First-principles data

| compound | system | method | remark | ΔΦB for electrons (P away from electrode − P toward electrode) [eV] |
|---|---|---|---|---|
| ferroelectric Pca2_1 Hf₀.₅Zr₀.₅O₂(001) film sandwiched between W(110) electrodes under short-circuit conditions | 8 cation planes thick, ordered alloy, bcc W strained to fit the film, abrupt single-domain model, polarization counted from cubic fluorite, with Ru in place of the metal of the electrode's first plane at its top interface, at the bottom electrode | PBEsol with a finer k-mesh on r²SCAN+rVV10 geometries | the same calculation in r2SCAN+rVV10 missed its lab check; an electrode reconstructed; includes any change in the interface's bonding | -0.39 |
| ferroelectric Pca2_1 HfO₂(001) film sandwiched between W(110) electrodes under short-circuit conditions | 8 cation planes thick, bcc W strained to fit the film, abrupt single-domain model, polarization counted from cubic fluorite, with 1/2 O removed for each outermost cation at its top interface, at the top electrode | TASK on r²SCAN+rVV10 geometries | the same calculation in r2SCAN+rVV10 missed its lab check; includes any change in the interface's bonding | 0.42 |